| Compound | System | Theory | Remark | Adsorption energy (negative if bound) [eV] |
|---|---|---|---|---|
| SiH2I2 bound to hydroxylated monoclinic ZrO2(-111), areal density of bridging OH 4.5/nm² | coverage 0.75 per nm², intact | rev-vdW-DF2//r²SCAN+rVV10 | not checked against measurements; at best metastable, as a reacted form is lower in r2SCAN+rVV10; a bond of the surface opens | -1.64 |